First-principles data

We ran optB88-vdW//rev-vdW-DF2 on the elementary step cyclo[C(CHC)CHCHCHCHCH]* → cyclo[C(CC)CHCHCHCHCH]* + H* on the Ru(101̄5) surface (remark: the same calculation in rev-vdW-DF2 missed its lab check) and found that its activation energy (Ea) relative to the adsorbed reactant state is 0.92 eV.
When a Ga atom (bonded to 5 O; 3.86 Å from the defect) at an O vacancy holding one H (charge +1; as H on metal; the missing O was bonded to 1 In, 1 Ga and 1 Zn; nearest metals In at 1.9 Å, Ga at 2.3 Å, Zn at 2.4 Å, In at 2.8 Å and In at 3.4 Å) in amorphous InGaZnO₄ is calculated with HSE06 on r2SCAN geometries (remark: such values missed their lab check; a learned potential made the glass), the NQCC C_Q for Ga-71 is -21.6 MHz.
We ran r2SCAN+rVV10 on tetragonal (P42/nmc) HfO2 with Al on 6.25% of the cation sites and compensating vacancies on 1.56% of the O sites (clamped to the polar phase's (111) plane at -3% biaxial strain, in its own lowest orientation, one quasi-random Hf30Al2O63 cell) (remark: the tetragonal cell is distorted, and is tetragonal only on average) and found that its average Z*_Born(Al) is 3.14 e, its average Z*_Born(Hf) is 5.09 e and its average Z*_Born(O) is -2.52 e.
When Ge on Si's site next to P on Si's site in alpha-quartz SiO2 (P3221) (charge 0, spin 1/2, about C1 symmetry, nucleus: O with 1 Si at 1.61 Å and 1 Ge at 1.83 Å, 1.83 Å from the atom with the most spin) is calculated with PBEsol on HSE06 geometries (remark: this charge is never the stable one), the a_iso(¹⁷O) is -85.3 MHz, the ¹⁷O axial hyperfine parameter b with A∥ = a + 2b is -29.7 MHz and the net spin within the atom's Voronoi cell is 0.180 electrons.
We ran ωB97M-V/C-PCM//B3LYP-D4 on Si-O cleavage by aqueous HO₂⁻ (O-O bond preserved) in a Si(OH)₂F-OSiH₃ cluster representing SiO₂ (3 additional explicit water molecules, 1 M etchant, associative mechanism) (remark: this method missed its lab check) and found that its ΔG‡ at 25 °C (maximum rise in G from the reactants or any prior minimum) is 63.5 kJ mol⁻¹ and its lg(k/s⁻¹) per bond from Eyring theory at 25 °C and c(etchant) = 1 mol/L is 1.7.
We ran harmonic transition-state theory on optB88-vdW//rev-vdW-DF2 on the loss of one H atom from adsorbed N₂H₄ to the Mo(110) surface, leaving NH₂NH* and H*, at an oxygen precoverage of 10.7 atoms per nm² (in-plane cell area 1.12 nm²) (remark: the same calculation in rev-vdW-DF2 missed its lab check on clean surfaces' barriers; the layer has a lower arrangement that the search missed; the barrier may be too high, as the path starts above the reactants' lowest state; any barrier to entering the layer is left out) and found that its common logarithm of the reaction probability per surface collision from the gas phase at 300 °C, layer blocking not included is 0.0.
We ran PW6B95-D3(BJ)//ωB97X-D3(BJ) on the insertion channel of the gas-phase SiH₂ + SiH₃CH₃ reaction leading to CH₃SiH₂SiH₃ and found that its enthalpy change of the reaction at 298 K is -230.9 kJ mol⁻¹.
When the reaction SiH4(g) + H* → SiH3* + H2(g) (exchange with a surface group; the molecule's Si atom gives one of its own H atoms to the leaving group, and takes the surface's) at a surface Si atom on hydrogen-terminated Si(001)-2×1 surface, in-plane strain +3.0% (positive = tensile) (A = 2.51 nm² per surface cell) is calculated with transition-state theory on rev-vdW-DF2//r2SCAN+rVV10 (remark: not checked against measurements), the decadic logarithm of the rate per available site in 1/s, from the gas phase over the barrier, at 1 Torr and 400 °C is -10.4, the decadic logarithm of the rate per available site in 1/s, from the gas phase over the barrier, at 1 Torr and 600 °C is -6.8, the decadic logarithm of the rate per available site in 1/s, from the gas phase over the barrier, at 1 Torr and 800 °C is -4.6, the decadic logarithm of the rate per available site in 1/s, from the gas phase over the barrier, at 1 Torr and 1000 °C is -3.0 and the lg(k/s⁻¹), adsorbed state → TS, at 400 °C is -3.0.
When Al(N(CH₃)₂)Cl₂* → Al(N(CH₃)₂)Cl* + Cl* on the Al-terminated RuAl(100) surface is calculated with harmonic transition-state theory on optB88-vdW//rev-vdW-DF2 (remark: the same calculation in rev-vdW-DF2 missed its lab check on barriers), the log10 of the forward rate constant in s⁻¹ at 200 °C is 7.8, the log10 of the forward rate constant in s⁻¹ at 300 °C is 8.7, the log10 of the forward rate constant in s⁻¹ at 400 °C is 9.4, the log10 of the reverse reaction rate per site in s⁻¹ at unit coverages and 300 °C is 12.0 and the log10 of the fraction of gas-phase collisions with the surface that lead to reaction at 300 °C is 0.0.
When the reaction [C4H10O3Si]H* + RuO4 → [C4H10O3Si]ORuO2(OH)* at a full inhibitor layer of butyltrihydroxysilane (bound by Si(nBu)(OH)3 + NH2* → SiC4H11O3* + NH3; 3.4 per nm²), less one molecule per cell, on a-Si₃N₄ with 4.3 NH₂/nm² and 4.3 NH/nm² (supercell area 1.16 nm², p_gas = 10 Pa) is calculated with transition-state theory on HSE06-D3(BJ)//r2SCAN+rVV10 (remark: not checked against measurements; its edge-sharing tetrahedra may be unusually reactive; one patch of a glass that a learned potential made; the reference layer relaxed to a lower form; the slab has a lower form; with estimated vibrations), the Ea(from adsorbed state, 250 °C) in the Arrhenius rate law is 1.13 eV, the log k (base 10, k in s⁻¹) for the surface reaction from the adsorbed state at 250 °C is 1.7, the log10 of the rate constant of the reverse reaction in s⁻¹ at 250 °C is -8.6 and the lg of the reactive collision probability at the surface at 250 °C is -6.9.
We ran r2SCAN on r2SCAN+rVV10 geometries on a surface Hf atom (bonded to 6 O, and to Cl of the adsorbate; 1.4 Å below the adsorbate-free surface's top heavy atom) beside reacted MoOCl4 (split into Cl3MoO (on O) and Cl (on Hf)) on amorphous HfO2 with 6.7 OH per nm² (coverage 0.84 per nm²) (remark: one small patch, and a learned potential made the glass; other products may be lower) and found that its Bader charge on Hf in the ground state is 2.65 e and its Bader charge of Hf with the core hole (hole charge included) is 2.77 e.
When an In atom (neighbours O at 2.09, 2.13, 2.20, 2.30 and 2.48 Å; H at 1.84 Å; nearest metal In at 3.18 Å; 1.84 Å from the defect) at an O vacancy holding one H (charge +1; as H on metal; the missing O was bonded to 4 In; nearest metals In at 2.1 Å, In at 2.2 Å, In at 2.6 Å, In at 3.0 Å and In at 3.5 Å) in a-In-Zn-O (cation ratio In:Zn = 2:1) is calculated with HSE06 on r2SCAN geometries (remark: such values missed their lab check, which had only other elements; a learned potential made the glass), the C_Q(¹¹⁵In) is 366 MHz and the quadrupole asymmetry parameter η is 0.22.